{"formula": "gaseous SeCl3", "case": "name: selenium trichloride", "xc": "ωB97M-V//ωB97X-D3(BJ)", "adiabatic electron affinity [eV]": 3.98}
{"formula": "gaseous AlF(NH2)2", "case": "name: diamidofluoroaluminium", "xc": "CCSD(T)//ωB97X-D3(BJ)", "remark": "not checked against measurements; the ion is at best metastable", "adiabatic electron affinity [eV]": -0.18, "anion vertical detachment energy [eV]": 0.69}
{"formula": "gaseous BHEt", "case": "name: ethylhydridoboron", "xc": "PBE0-D3(BJ)//ωB97X-D3(BJ)", "remark": "not checked against measurements; a ground state's spin is unsure", "adiabatic electron affinity [eV]": 0.02, "anion vertical detachment energy [eV]": 0.26}
{"formula": "gaseous MnCl(CO)5", "case": "name: pentacarbonylchloromanganese", "xc": "B2GP-PLYP-D3(BJ)//ωB97X-D3(BJ)", "remark": "not checked against measurements; spin-contaminated", "adiabatic electron affinity [eV]": 1.41, "anion vertical detachment energy [eV]": 2.22}
{"formula": "gaseous CF3CF2CFCF", "xc": "ωB97M-V//ωB97X-D3(BJ)", "remark": "not checked against measurements", "adiabatic electron affinity [eV]": 3.02}
{"formula": "gaseous H2O2", "case": "name: hydrogen peroxide", "xc": "ωB97M-V//ωB97X-D3(BJ)", "remark": "not checked against measurements", "adiabatic electron affinity (the anion is rearranged) [eV]": 1.14, "anion vertical detachment energy (the anion is rearranged) [eV]": 3.05}
{"formula": "gaseous SbCl2(PH3)", "case": "name: dichloro(phosphine)antimony", "xc": "ωB97M-V//ωB97X-D3(BJ)", "remark": "not checked against measurements", "adiabatic electron affinity [eV]": 1.90}
{"formula": "gaseous SiCl(OtBu)", "case": "name: (tert-butoxo)chlorosilicon", "xc": "ωB97M-V//ωB97X-D3(BJ)", "remark": "not checked against measurements", "adiabatic electron affinity [eV]": 0.30}
{"formula": "gaseous AlH2(NMe2)", "case": "name: (dimethylamido)dihydridoaluminium", "xc": "ωB97M-V//ωB97X-D3(BJ)", "remark": "not checked against measurements; the ion is at best metastable", "adiabatic electron affinity [eV]": -0.14, "anion vertical detachment energy [eV]": 0.50}
{"formula": "gaseous Si(CF3)F2", "case": "name: difluoro(trifluoromethyl)silicon", "xc": "B2GP-PLYP-D3(BJ)//ωB97X-D3(BJ)", "adiabatic electron affinity [eV]": 2.63}
{"formula": "gaseous SiMe2(iPr)", "case": "name: isopropyldimethylsilicon", "xc": "ωB97M-V//ωB97X-D3(BJ)", "adiabatic electron affinity [eV]": 1.06}
{"formula": "gaseous OF", "case": "name: oxygen monofluoride", "xc": "r2SCAN-D4//ωB97X-D3(BJ)", "remark": "this method's mean absolute error is over its lab check's limit", "adiabatic electron affinity [eV]": 2.01}
{"formula": "gaseous CHF2Br", "case": "name: bromodifluoromethane", "xc": "r2SCAN-D4//ωB97X-D3(BJ)", "remark": "not checked against measurements", "adiabatic electron affinity (the anion is in loosely held pieces) [eV]": 0.94}
{"formula": "gaseous CH", "case": "name: methylidyne", "xc": "PBE0-D3(BJ)//ωB97X-D3(BJ)", "remark": "this method's mean absolute error is over its lab check's limit", "adiabatic electron affinity [eV]": 1.39}
{"formula": "gaseous AlH2(NHtBu)", "case": "name: (tert-butylamido)dihydridoaluminium", "xc": "ωB97M-V//ωB97X-D3(BJ)", "remark": "not checked against measurements; the ion is at best metastable", "adiabatic electron affinity [eV]": -0.21, "anion vertical detachment energy [eV]": 0.50}
{"formula": "gaseous SiH2(PMe3)", "case": "name: dihydrido(trimethylphosphine)silicon", "xc": "r2SCAN-D4//ωB97X-D3(BJ)", "remark": "not checked against measurements; the ion is at best metastable; a dipole-bound anion wouldn't show in this basis", "adiabatic electron affinity (the anion is in loosely held pieces) [eV]": -0.31}
{"formula": "gaseous ZrH2F", "case": "name: fluorodihydridozirconium", "xc": "B2GP-PLYP-D3(BJ)//ωB97X-D3(BJ)", "remark": "not checked against measurements; a ground state's spin is unsure", "adiabatic electron affinity [eV]": 0.67, "anion vertical detachment energy [eV]": 0.78}
{"formula": "gaseous BH3(PH3)", "case": "name: trihydrido(phosphine)boron", "xc": "ωB97M-V//ωB97X-D3(BJ)", "remark": "not checked against measurements; the ion is at best metastable; a dipole-bound anion wouldn't show in this basis", "adiabatic electron affinity (the anion is in loosely held pieces) [eV]": -0.23}
{"formula": "gaseous Ta(SH)4", "case": "name: tetrakis(sulfanyl)tantalum", "xc": "ωB97M-V//ωB97X-D3(BJ)", "remark": "not checked against measurements; a ground state's spin is unsure; spin-contaminated", "adiabatic electron affinity [eV]": 1.49, "anion vertical detachment energy [eV]": 1.80}
{"formula": "gaseous ZnMe2(NCMe)", "case": "name: (acetonitrile)dimethylzinc", "xc": "r2SCAN-D4//ωB97X-D3(BJ)", "remark": "not checked against measurements; the ion is at best metastable; a dipole-bound anion wouldn't show in this basis", "adiabatic electron affinity [eV]": 0.08}
{"formula": "gaseous Ti(NH2)(NMe2)2", "case": "name: amidobis(dimethylamido)titanium", "xc": "r2SCAN-D4//ωB97X-D3(BJ)", "remark": "not checked against measurements; a ground state's spin is unsure; the ion is at best metastable", "adiabatic electron affinity [eV]": -0.05, "anion vertical detachment energy [eV]": 0.43}
{"formula": "gaseous TaCl4(PMe3)", "case": "name: tetrachloro(trimethylphosphine)tantalum", "xc": "ωB97M-V//ωB97X-D3(BJ)", "remark": "not checked against measurements", "adiabatic electron affinity [eV]": 1.80}
{"formula": "gaseous dmamp", "case": "name: 1-dimethylamino-2-methyl-2-propoxyl radical", "xc": "ωB97M-V//ωB97X-D3(BJ)", "adiabatic electron affinity [eV]": 1.93}
{"formula": "gaseous CHF2CHF2", "case": "name: 1,1,2,2-tetrafluoroethane", "xc": "B2GP-PLYP-D3(BJ)//ωB97X-D3(BJ)", "remark": "not checked against measurements; the ion is at best metastable", "adiabatic electron affinity (the anion is in loosely held pieces) [eV]": -0.43, "anion vertical detachment energy (the anion is in loosely held pieces) [eV]": 4.44}